Computed values

Within LAK on r2SCAN geometries, a Ga atom (bonded to 4 O at 1.83 to 1.90 Å) in amorphous InGaO_x (In/Ga = 1/1) (quenched, defect-free, sample ID 8) (remark: such values missed their lab check; a learned potential made the glass; the sign means little, as η is near 1) is found to have a C_Q (e²qQ/h) of ⁷¹Ga of -9.5 MHz. Within HSE06 on r2SCAN geometries, a Ga atom (bonded to 4 O; 3.85 Å from the defect) at an O vacancy (charge 0; the missing O was bonded to 2 In and 2 Zn; nearest metals Zn at 1.4 Å, In at 1.8 Å, Zn at 2.3 Å, In at 3.1 Å and Zn at 3.2 Å) in a-InGaZnO (In:Ga:Zn = 1:3:2) (remark: such values missed their lab check; a learned potential made the glass) is found to have a C_Q (e²qQ/h) of ⁷¹Ga of 11.1 MHz. A Ga atom (bonded to 5 O at 1.85 to 2.07 Å) (the lower in coupling of 2 such) in amorphous GaZnO_x (Ga/Zn = 5/1) (quenched, defect-free, sample ID 6) was studied in r2SCAN with semicore states (remark: such values missed their lab check; a learned potential made the glass), where its C_Q (e²qQ/h) of ⁷¹Ga equals -21.1 MHz. Within DFT (r2SCAN), a Ga atom (bonded to 4 O; 2.90 Å from the defect) at an O vacancy holding one H (charge +1; as H on metal; the missing O was bonded to 1 Ga and 2 Zn; nearest metals Zn at 1.7 Å, Zn at 2.0 Å, Ga at 2.9 Å, Ga at 3.0 Å and Ga at 3.4 Å) in amorphous Ga-Zn oxide (Ga:Zn = 1:1) (remark: such values missed their lab check; a learned potential made the glass) is found to have a C_Q (e²qQ/h) of ⁷¹Ga of 33.6 MHz and an asymmetry parameter η of the electric field gradient tensor of 0.17. Within LAK on r2SCAN geometries, a Ga atom (bonded to 4 O; 2.99 Å from the defect) at an O vacancy (charge 0; the missing O was bonded to 2 In and 1 Ga; nearest metals In at 1.5 Å, Ga at 1.7 Å, Zn at 2.5 Å, In at 2.7 Å and Ga at 3.0 Å) in low-density amorphous structure of InGaZnO4 at 4.75 grams per cubic centimetre (remark: such values missed their lab check; a learned potential made the glass; includes a lasting rearrangement of the glass) is found to have a C_Q (e²qQ/h) of ⁷¹Ga of 11.9 MHz. A Ga atom (with a share of the trapped electrons; neighbours O at 1.84, 1.90 and 1.93 Å; nearest metal Ga at 2.62 Å; 1.62 Å from the defect) at an O vacancy with one H 2.3 Å away (charge -1; as H on metal; the missing O was bonded to 1 In and 3 Ga; the metals nearest to the vacant site are Ga at 1.6 Å, Ga at 1.7 Å, Ga at 2.3 Å, In at 2.7 Å and Ga at 3.3 Å) in amorphous In-Ga oxide (In:Ga = 1:2) was studied in DFT (r2SCAN) (remark: such values missed their lab check; a learned potential made the glass; metals trap two of the electrons, and in HSE06 such forms are almost never as stable as charge +1), where its C_Q (e²qQ/h) of ⁷¹Ga equals -12.6 MHz and its asymmetry parameter η of the electric field gradient tensor equals 0.81. Within r2SCAN with semicore states, a Ga atom (bonded to 4 O at 1.79 to 1.87 Å) (the lower in coupling of 2 such) in amorphous GaZnO_x (Ga/Zn = 2/1) (quenched, defect-free, sample ID 4) (remark: such values missed their lab check; a learned potential made the glass) is found to have a C_Q (e²qQ/h) of ⁷¹Ga of 12.4 MHz. A Ga atom (bonded to 5 O at 1.89 to 2.02 Å) (the lower in coupling of 2 such) in non-crystalline Ga2O3 (quenched, defect-free, sample ID 5) was studied in LAK on r2SCAN geometries (remark: such values missed their lab check; a learned potential made the glass), where its C_Q (e²qQ/h) of ⁷¹Ga equals -8.0 MHz. A Ga atom (bonded to 4 O; 3.12 Å from the defect) at an O vacancy with one H 3.5 Å away (charge -1; as H on metal; the missing O was bonded to 1 Ga and 3 Zn; the metals nearest to the vacant site are Zn at 1.5 Å, Ga at 1.7 Å, Zn at 2.0 Å, In at 3.3 Å and Ga at 3.5 Å) in a-InGaZnO (In:Ga:Zn = 3:2:1) was studied in DFT (r2SCAN) (remark: such values missed their lab check; a learned potential made the glass; metals trap two of the electrons, and in HSE06 such forms are almost never as stable as charge +1), where its C_Q (e²qQ/h) of ⁷¹Ga equals 12.8 MHz and its asymmetry parameter η of the electric field gradient tensor equals 0.15. A Ga atom (bonded to 4 O; 3.72 Å from the defect) at an O vacancy (charge 0; the missing O was bonded to 4 Zn; nearest metals Zn at 1.4 Å, Zn at 1.4 Å, Zn at 1.7 Å, Zn at 3.1 Å and Zn at 3.4 Å) in amorphous GaZnO_x (Ga/Zn = 1/2) was studied in DFT (r2SCAN) (remark: such values missed their lab check; a learned potential made the glass), where its C_Q (e²qQ/h) of ⁷¹Ga equals 19.1 MHz and its asymmetry parameter η of the electric field gradient tensor equals 0.33. Within DFT (r2SCAN), a Ga atom (bonded to 4 O; to 5 O without the defect; 2.88 Å from the defect) at interstitial H (charge +1; as a hydroxyl; nearest metals Zn at 2.5 Å, In at 2.6 Å, Zn at 2.7 Å, Ga at 2.9 Å and Zn at 2.9 Å) in a-InGaZnO (In:Ga:Zn = 2:1:1) (remark: such values missed their lab check; a learned potential made the glass; includes a lasting rearrangement of the glass) is found to have a C_Q (e²qQ/h) of ⁷¹Ga of -30.0 MHz and an asymmetry parameter η of the electric field gradient tensor of 0.36. A Ga atom (bonded to 4 O; 2.71 Å from the defect) at interstitial H (charge +1; as a hydroxyl; nearest metals In at 2.5 Å, In at 2.6 Å, In at 2.7 Å, Ga at 2.7 Å and Zn at 3.0 Å) in a-InGaZnO (In:Ga:Zn = 5:1:6) was studied in LAK on r2SCAN geometries (remark: such values missed their lab check; a learned potential made the glass; the sign means little, as η is near 1), where its C_Q (e²qQ/h) of ⁷¹Ga equals 17.1 MHz. Within DFT (r2SCAN), a Ga atom (bonded to 4 O; 2.90 Å from the defect) at an O vacancy with one H 3.7 Å away (charge -1; as H on metal; the missing O was bonded to 2 Ga and 1 Zn; the metals nearest to the vacant site are Zn at 1.4 Å, In at 1.9 Å, Zn at 2.3 Å, Ga at 3.0 Å and Zn at 3.3 Å) in a-InGaZnO (In:Ga:Zn = 1:1:2) (remark: such values missed their lab check; a learned potential made the glass; metals trap two of the electrons, and in HSE06 such forms are almost never as stable as charge +1; the sign means little, as η is near 1) is found to have a C_Q (e²qQ/h) of ⁷¹Ga of 11.5 MHz and an asymmetry parameter η of the electric field gradient tensor of 0.94. A Ga atom (bonded to 4 O at 1.82 to 1.87 Å) in a-InGaZnO (In:Ga:Zn = 1:4:1) (quenched, defect-free, sample ID 6) was studied in r2SCAN with semicore states (remark: such values missed their lab check; a learned potential made the glass), where its C_Q (e²qQ/h) of ⁷¹Ga equals 18.2 MHz. Within DFT (r2SCAN), a Ga atom (bonded to 6 O; to 5 O without the defect; 2.66 Å from the defect) at interstitial H (charge -1; as a hydroxyl; nearest metals Ga at 2.7 Å, Ga at 2.7 Å, In at 2.8 Å, In at 2.8 Å and Ga at 3.2 Å) in amorphous InGaO_x (In/Ga = 3/1) (remark: such values missed their lab check; a learned potential made the glass; metals trap two of the electrons, and in HSE06 such forms are almost never as stable as charge +1; includes a lasting rearrangement of the glass) is found to have a C_Q (e²qQ/h) of ⁷¹Ga of -22.5 MHz and an asymmetry parameter η of the electric field gradient tensor of 0.37. A Ga atom (bonded to 4 O at 1.80 to 1.91 Å) in a-InGaZnO (In:Ga:Zn = 2:3:1) (quenched, defect-free, sample ID 8) was studied in r2SCAN with semicore states (remark: such values missed their lab check; a learned potential made the glass; the sign means little, as η is near 1), where its C_Q (e²qQ/h) of ⁷¹Ga equals -17.5 MHz. A Ga atom (with a share of the trapped electrons; neighbours O at 1.89, 1.89 and 1.95 Å; nearest metal In at 2.88 Å; 1.5 Å from the defect) at an O vacancy (charge 0; the missing O was bonded to 3 In and 1 Ga; nearest metals Ga at 1.5 Å, In at 2.2 Å, In at 2.2 Å, In at 2.8 Å and In at 3.6 Å) in a-InGaZnO (In:Ga:Zn = 10:1:1) was studied in LAK on r2SCAN geometries (remark: such values missed their lab check; a learned potential made the glass; the structure isn't a minimum in HSE06; includes a lasting rearrangement of the glass; the sign means little, as η is near 1), where its C_Q (e²qQ/h) of ⁷¹Ga equals -16.7 MHz and its asymmetry parameter η of the electric field gradient tensor equals 0.99. A Ga atom (bonded to 5 O; 3.93 Å from the defect) at an O vacancy holding two H (charge 0; as two H on metals; the missing O was bonded to 2 Ga and 1 Zn; nearest metals Zn at 1.7 Å, Ga at 1.9 Å, Ga at 2.1 Å, Ga at 3.1 Å and Zn at 3.3 Å) in a-InGaZnO (In:Ga:Zn = 1:2:1) was studied in LAK on r2SCAN geometries (remark: such values missed their lab check; a learned potential made the glass), where its C_Q (e²qQ/h) of ⁷¹Ga equals 10.6 MHz. A Ga atom (bonded to 4 O; 2.87 Å from the defect) at interstitial H (charge -1; as H on metal; nearest metals In at 1.7 Å, Ga at 2.4 Å, Ga at 2.9 Å, In at 2.9 Å and In at 3.2 Å) in a-InGaZnO (In:Ga:Zn = 3:1:1) was studied in HSE06 on r2SCAN geometries (remark: such values missed their lab check; a learned potential made the glass; usually not the lowest form at this charge), where its C_Q (e²qQ/h) of ⁷¹Ga equals -12.5 MHz. A Ga atom (bonded to 4 O; to 5 O without the defect; 3.94 Å from the defect) at an O vacancy (charge +2; the missing O was bonded to 3 In and 1 Ga; nearest metals Ga at 2.3 Å, In at 2.6 Å, In at 2.6 Å, In at 2.6 Å and Zn at 2.7 Å) in amorphous In-Ga-Zn oxide (In:Ga:Zn = 4:1:1) was studied in HSE06 on r2SCAN geometries (remark: such values missed their lab check; a learned potential made the glass), where its C_Q (e²qQ/h) of ⁷¹Ga equals 25.5 MHz.